chlorine-on-oxygen substitutional defect in InGaZnO4 (amorphous), mean over sites, Fermi level at the conduction band minimum, against ½Cl2 and ½O2 | HISS (remark: a learned potential made the glass; not checked against measurements; some of its traps are shallow in r2SCAN, and may ionise in a larger cell) | charged-state formation energy (q = -1): 3.05 eV
Ir3Si (I4/mcm, #140), geometry optimized at the r²SCAN level | LAK + Boltzmann transport with a constant relaxation time (remark: the same calculation in r2SCAN missed its lab check on Hall coefficients for a constant mean free path; the mean Hall coefficient's sign depends on the scattering that is assumed) | ordinary Hall coefficient R0 at 295 K in a weak field parallel to a (negative for electron-like carriers): 0.149 ×10⁻¹⁰ m³/C | ordinary weak-field Hall coefficient at 295 K with the field along the c axis (negative for electron-like carriers): 0.224 ×10⁻¹⁰ m³/C | directionally averaged low-field Hall coefficient R0 at T = 295 K: 0.174 ×10⁻¹⁰ m³/C
reaction Cu(Cp)* + O* → Cu* + cyclo[CH(O)CHCHCHCH]* on Cu(111) | rev-vdW-DF2 (remark: this method missed its lab check; the saddle is only one stage's, and another may be higher; DFT didn't follow the whole path) | reaction barrier referenced to the separately adsorbed reactants: 0.98 eV
fluorinated α-Al2O3(0001), with 15.3 F per nm², top Al atom (originally bonded to 3 O and 3 F) carrying 2 acac (the surface has 2 F fewer), 1.37 nm² cell | r2SCAN+rVV10 (remark: a state may be metastable) | Al Bader charge: 2.61 e | total Bader charge of the ligands: -1.66 e | outward relaxation of the Al atom: 2.77 angstrom | minimum Al-surface bond length: 1.76 angstrom | CN of Al to the surface (remaining bonds, excluding ligands): 1
(0001) surface of ruthenium with every fcc hollow occupied by one hydrogen atom, surface Ru atom (bonded to 2 H and 9 Ru, and to C of the adsorbate; 0.1 Å above the adsorbate-free surface's top heavy atom) beside intact adsorbed 3-hexyne, θ = 0.99 nm⁻² | PBEsol ΔSCF on r2SCAN+rVV10 geometries (remark: its lab check passed, but had no case like this; at best metastable, as a reacted form is lower; a bond of the surface opens) | binding energy of the Ru 3d5/2 photoemission line (zero at the Fermi level, calibrated using one measured line): 279.92 eV | Ru 3d5/2 binding energy shift relative to the substrate peak: -0.08 eV
short-circuited W(110)/Hf0.5Zr0.5O2(001)/W(110) capacitor with a polar Pca2_1 film, 8 cation planes thick, ordered alloy, bcc W strained to fit the film, abrupt single-domain model, polarization counted from cubic fluorite, with 1/2 O removed for each outermost cation at its top interface, polarized away from the top interface | PBEsol on r2SCAN+rVV10 geometries (remark: the same calculation in HSE06 missed its lab check) | electron SBH at the interface on the tail side of the polarization vector: 1.37 eV | n-type Schottky barrier with polarisation pointing towards the interface: 1.62 eV | Φp (P pointing away from the interface): 2.68 eV | hole SBH at the interface on the head side of the polarization vector: 2.44 eV
W(CO)6 adsorbed on germanium (100)-(2×1) terminated with one Cl per dimer atom, undissociated, 0.78 molecules/nm² | RPBE-D3//r2SCAN+rVV10 (remark: not checked against measurements) | adsorption energy, defined as E(adsorbate/surface) − E(surface) − E(free adsorbate): -0.32 eV
gas-phase ion-pair formation e⁻ + RuCp → Ru⁺ + Cp⁻ + e⁻ | ωB97M-V//ωB97X-D3(BJ) (remark: not checked against measurements; unsure, as CCSD(T) disagrees; an atom's spin-orbit lowering may be too small) | minimum energy thermochemically required for the reaction at 0 K: 8.42 eV
gas-phase dissociative ionization e⁻ + CoMe(CO) → CoMe⁺ + CO + 2 e⁻ | PBE0-D3(BJ)//ωB97X-D3(BJ) (remark: not checked against measurements) | minimum energy thermochemically required for the reaction at 0 K: 8.99 eV
vapor-phase ligand metathesis of HfCl4 with BH3 giving HfHCl3 and BH2Cl | PBE0-D3(BJ)//ωB97X-D3(BJ) (remark: not checked against measurements) | H(products) − H(reactants) at 298 K: 96.7 kJ mol⁻¹
reaction Ti(CH3)Cp2* → Ti(CH3)(Cp)* + (Cp)* on Si-terminated C54-TiSi2(111) | rev-vdW-DF2 (remark: a much lower path may exist; DFT didn't follow the whole path) | d(Ti–C) at the transition state for the bond being cleaved: 2.58 angstrom | ν_imag of the transition state (magnitude, slab frozen): 47 cm⁻¹ | net adsorbate charge at the transition state from Bader analysis: -0.26 e | ZPE correction to the forward barrier: -0.09 eV
a-TiO2 with an OH site density of 4.1 sites/nm², reaction C5H13O3Si* + H* → C5H14O3Si at a full inhibitor layer of trimethoxy(propyl)silane (bound by Si(nPr)(OMe)3 + H* → SiC5H13O2* + CH4O; 2.0 per nm²), supercell area of 1.46 nm² | transition-state theory on r2SCAN+rVV10 (remark: this method missed its lab check on layers' densities and losses; one patch of a glass that a learned potential made; the loss may only thin the layer; with estimated vibrations) | log10 of the net rate per site in s⁻¹ at 150 °C, ignoring competing reactions: -11.0 | log10 of the net rate per site in s⁻¹ at 250 °C, ignoring competing reactions: -5.1 | log10 of the net rate per site in s⁻¹ at 350 °C, ignoring competing reactions: -1.1 | log10 of the net rate per site in s⁻¹ at 450 °C, ignoring competing reactions: 1.8
fcc Cu(110) under a thin melt-quenched SiC layer, layer of 44 atoms per nm², mean of 2 samples, 108 Å² surface cell | LAK + Boltzmann transport (remark: the same calculation in r2SCAN missed its lab check; a learned potential made the layer) | surface diffuseness 1 − p (0 = fully specular): 0.978 | (ρ_film − ρ0)·t/2 for a thick film with two identical surfaces, averaged over current directions: 12.89 μΩ cm nm | (ρ_film − ρ0)·t/2 for a thick film with two identical surfaces, j ∥ [1-10]: 13.41 μΩ cm nm | (ρ_film − ρ0)·t/2 for a thick film with two identical surfaces, j ∥ [001]: 12.36 μΩ cm nm
gaseous RuFCl2, name: dichlorofluororuthenium | binary-encounter-Bethe (BEB) theory on Hartree-Fock orbitals with an ωB97M-V threshold (remark: not checked against measurements; Hartree-Fock's electronic state may differ from DFT's) | electron-impact ionisation rate coefficient for Maxwellian electrons at kT = 2 eV: 1.3e-16 m³/s | electron-impact ionisation rate coefficient for Maxwellian electrons at kT = 3 eV: 1.4e-15 m³/s | electron-impact ionisation rate coefficient for Maxwellian electrons at kT = 5 eV: 1.1e-14 m³/s | electron-impact ionisation rate coefficient for Maxwellian electrons at kT = 10 eV: 6.5e-14 m³/s
amorphous In-Zn oxide (In:Zn = 1:1), O atom (neighbours Zn at 1.91 Å (which has 4 O), Zn at 1.95 Å (4 O), In at 2.09 Å (6 O)), defect-free, quenched sample 2, 1 eV broadening, energy scale calibrated to ZnO's measured peak | LAK with a full core hole on r2SCAN geometries (remark: such values missed their lab check; a learned potential made the glass) | X-ray absorption onset E_onset at the O K edge (0.25 Mb criterion): 531.16 eV | O K-edge XAS intensity-weighted average energy (IWAE, 528–548 eV): 538.40 eV | O K-edge NEXAFS peak position (1st of 3): 533.3 eV | energy of the 2nd of 3 maxima in the oxygen K-edge X-ray absorption spectrum: 537.5 eV | energy of the 3rd of 3 absorption maxima at the oxygen K edge: 546.8 eV
amorphous indium gallium zinc oxide with an atomic ratio of In:Ga:Zn = 2:3:1, 13 O atoms (those within 4 Å of the defect) at an O vacancy holding one H (charge -1; as H on metal; the missing O was bonded to 1 In and 2 Ga; nearest metals Ga at 2.0 Å, In at 2.1 Å, Ga at 2.2 Å, Ga at 2.6 Å and Ga at 3.4 Å) | r2SCAN (remark: not checked against measurements; a learned potential made the glass; it may ionize in a larger cell; metals trap two of the electrons, and in HSE06 such forms are almost never as stable as charge +1; without the cell's charged background, about 0.2 eV higher per unit of positive charge) | mean O 1s binding energy shift in the initial-state approximation, relative to the same atoms without the defect: 0.01 eV